* AlNiCuF6 (P-31c, #163): r2SCAN+U average net Bader charge per Cu atom 0.88 e, average net Bader charge per Ni atom 1.47 e, average net Bader charge per Al atom 2.63 e, average net Bader charge per F atom -0.83 e
* C17H13AgClN3S (P-1, #2): r2SCAN+rVV10 average net Bader charge per Ag atom 0.47 e, average net Bader charge per C atom 0.17 e, average net Bader charge per N atom -1.32 e, average net Bader charge per H atom 0.08 e, average net Bader charge per S atom 0.27 e, average net Bader charge per Cl atom -0.66 e
* SnCu2Sc2 (P4/mbm, #127): r²SCAN average net Bader charge per Sc atom 1.53 e, average net Bader charge per Cu atom -1.14 e, average net Bader charge per Sn atom -0.77 e
* CsNpF6 (R-3): r2SCAN+U average net Bader charge per Cs atom 0.96 e, average net Bader charge per Np atom 3.04 e, average net Bader charge per F atom -0.67 e
* ZnMg2La (Cmcm, #63): r²SCAN average net Bader charge per La atom 1.06 e, average net Bader charge per Mg atom 0.84 e, average net Bader charge per Zn atom -2.75 e
* CuIrSr2 (R3m, #160): r2SCAN+rVV10 average net Bader charge per Sr atom 0.97 e, average net Bader charge per Ir atom -1.56 e, average net Bader charge per Cu atom -0.37 e
* Ta2FeSe4 (C2/m, #12): r²SCAN average net Bader charge per Fe atom 0.94 e, average net Bader charge per Ta atom 1.41 e, average net Bader charge per Se atom -0.94 e
* Cs4Mo5O22P2 (C2221, #20): r²SCAN average net Bader charge per Cs atom 0.93 e, average net Bader charge per Mo atom 2.78 e, average net Bader charge per P atom 3.88 e, average net Bader charge per O atom -1.15 e
* Pt2AgF11 (I4/mcm, #140): r²SCAN average net Bader charge per Ag atom 1.11 e, average net Bader charge per Pt atom 2.27 e, average net Bader charge per F atom -0.51 e
* Ir2SrSb2 (C2/m, #12): r²SCAN average net Bader charge per Sr atom 1.45 e, average net Bader charge per Ir atom -0.98 e, average net Bader charge per Sb atom 0.26 e
* KAg2RhCl6 (R-3): r2SCAN+rVV10 average net Bader charge per K atom 0.87 e, average net Bader charge per Ag atom 0.60 e, average net Bader charge per Rh atom 1.04 e, average net Bader charge per Cl atom -0.52 e
* ReOF3 (P42/mnm, #136): r2SCAN+rVV10 average net Bader charge per Re atom 2.69 e, average net Bader charge per O atom -0.95 e, average net Bader charge per F atom -0.58 e
* Ti6MoRu5 (Immm): r²SCAN average net Bader charge per Ti atom 1.37 e, average net Bader charge per Mo atom -0.83 e, average net Bader charge per Ru atom -1.48 e
* RbLaTiSe4 (P21/m): r2SCAN+rVV10 average net Bader charge per Rb atom 0.83 e, average net Bader charge per La atom 1.87 e, average net Bader charge per Ti atom 1.65 e, average net Bader charge per Se atom -1.09 e
* ScZn11Ge (C2/m): r²SCAN average net Bader charge per Sc atom 1.51 e, average net Bader charge per Zn atom -0.08 e, average net Bader charge per Ge atom -0.58 e
* K2CaCr2O8·2H2O (P-1, #2): r²SCAN average net Bader charge per K atom 0.89 e, average net Bader charge per Ca atom 1.66 e, average net Bader charge per Cr atom 2.19 e, average net Bader charge per O atom -1.04 e, average net Bader charge per H atom 0.64 e
* C5H13N3O5 (P21, #4): r2SCAN+rVV10 average net Bader charge per C atom 0.48 e, average net Bader charge per H atom 0.26 e, average net Bader charge per O atom -0.86 e, average net Bader charge per N atom -0.49 e
* Mn2NiAl (F-43m): r²SCAN average net Bader charge per Mn atom 0.05 e, average net Bader charge per Ni atom -1.28 e, average net Bader charge per Al atom 1.17 e
* NiTaSe2 (P21/c, #14): r2SCAN+rVV10 average net Bader charge per Ni atom -0.04 e, average net Bader charge per Ta atom 1.43 e, average net Bader charge per Se atom -0.70 e
* Pd2PtCd (Cmmm): r²SCAN average net Bader charge per Pd atom -0.12 e, average net Bader charge per Pt atom -0.31 e, average net Bader charge per Cd atom 0.56 e
* Y3Mg4 (I4/mmm): r²SCAN average net Bader charge per Mg atom -0.45 e
* K3Mn2S4 (C2/c): r2SCAN+rVV10 average net Bader charge per K atom 0.81 e, average net Bader charge per Mn atom 1.19 e, average net Bader charge per S atom -1.20 e
* SnAg2Mg8 (Imm2, #44): r²SCAN average net Bader charge per Mg atom 1.33 e, average net Bader charge per Ag atom -3.73 e, average net Bader charge per Sn atom -3.19 e
* Sn3ZnPt2Ca2 (Cm, #8): r²SCAN average net Bader charge per Ca atom 1.39 e, average net Bader charge per Pt atom -1.53 e, average net Bader charge per Zn atom 0.14 e, average net Bader charge per Sn atom 0.05 e
* NiAsTe4 (P2/m): r2SCAN+rVV10 average net Bader charge per Ni atom 0.13 e, average net Bader charge per As atom 0.09 e, average net Bader charge per Te atom -0.05 e
* NbRhPd2 (I4/mmm): r²SCAN average net Bader charge per Nb atom 1.48 e, average net Bader charge per Rh atom -0.53 e, average net Bader charge per Pd atom -0.48 e
* Al2Au8Y (C2/m, #12): r²SCAN average net Bader charge per Y atom 1.89 e, average net Bader charge per Au atom -0.70 e, average net Bader charge per Al atom 1.87 e
* C18H17NO2S (P21, #4): r2SCAN+rVV10 average net Bader charge per C atom 0.12 e, average net Bader charge per H atom 0.08 e, average net Bader charge per O atom -1.19 e, average net Bader charge per N atom -1.30 e, average net Bader charge per S atom 0.07 e
* Al4MgO7 (C2/c, #15): r²SCAN average net Bader charge per Mg atom 1.77 e, average net Bader charge per Al atom 2.57 e, average net Bader charge per O atom -1.72 e
* YI3 (R-3): r2SCAN+rVV10 average net Bader charge per Y atom 1.97 e, average net Bader charge per I atom -0.66 e
* Ag2Pd5Sb (I4/mmm, #139): r²SCAN average net Bader charge per Pd atom -0.18 e, average net Bader charge per Ag atom 0.09 e, average net Bader charge per Sb atom 0.70 e
* TcRbO3 (P-1, #2): r²SCAN average net Bader charge per Rb atom 0.90 e, average net Bader charge per Tc atom 2.09 e, average net Bader charge per O atom -1.00 e